{"formula": "HfTa2W3C6", "sg": "P4/mmm", "xc": "PET-MAD-S 1.6 (machine-learned potential)", "c44 [GPa]": 96.07, "Poisson's ratio (Hill)": 0.297, "longitudinal acoustic velocity (polycrystalline average) [km/s]": 5.810, "shear sound speed (polycrystalline) [km/s]": 3.119, "θD from the mean sound velocity [K]": 468.5}